1. MgAg2GeTe4 (space group #121): AMSET without the carriers' screening of phonons (r2SCAN's bands fitted to HSE06's, with spin-orbit coupling) Seebeck coefficient with 10¹⁹ electrons per cm³ at 900 K by AMSET -304 μV/K, rate at which polar phonons scatter electrons in the pure crystal at 900 K 63.4 per ps, share of polar phonons in the pure crystal's scattering of electrons at 900 K 86 %
2. chalcopyrite SnMgAs2: AMSET without the carriers' screening of phonons (r2SCAN's bands fitted to HSE06's, with spin-orbit coupling) Seebeck coefficient with 10¹⁹ electrons per cm³ at 900 K by AMSET -171 μV/K, rate at which polar phonons scatter electrons in the pure crystal at 900 K 37.8 per ps, share of polar phonons in the pure crystal's scattering of electrons at 900 K 93 %
3. chalcopyrite MgGeAs2: AMSET without the carriers' screening of phonons (r2SCAN's bands fitted to HSE06's, with spin-orbit coupling) Seebeck coefficient with 10¹⁹ electrons per cm³ at 900 K by AMSET -484 μV/K, rate at which polar phonons scatter electrons in the pure crystal at 900 K 59.8 per ps, share of polar phonons in the pure crystal's scattering of electrons at 900 K 84 %, conductivity with 10¹⁹ electrons per cm³ at 900 K by AMSET 70 S/cm
4. tetradymite-type Bi2Te2Se (space group #166): AMSET without the carriers' screening of phonons (r2SCAN's bands fitted to HSE06's, with spin-orbit coupling) Seebeck coefficient with 10¹⁹ electrons per cm³ at 900 K by AMSET -133 μV/K, rate at which polar phonons scatter electrons in the pure crystal at 900 K 115.9 per ps